Simulation summary

According to r2SCAN + Boltzmann transport with a constant mean free path, orthorhombic LaPt (Cmcm) (r2SCAN structure, axes a < c < b) (remark: not checked against measurements) has an orbital contribution to the transverse MR ratio (3-axis avg., B·λ = 100 T·nm) of 1.5 %, an orbital contribution to the transverse MR ratio (3-axis avg., B·λ = 1000 T·nm) of 31 %, a longitudinal orbital MR ratio [ρ(B) − ρ(0)]/ρ(0) at Bℓ = 100 T nm, three-axis mean of 0.75 % and a longitudinal orbital MR ratio [ρ(B) − ρ(0)]/ρ(0) at Bℓ = 1000 T nm, three-axis mean of 16 %.